DFT (r2SCAN) gives Y2CuMnO6 in P21/c a ΔHf of -2.74 eV atom⁻¹.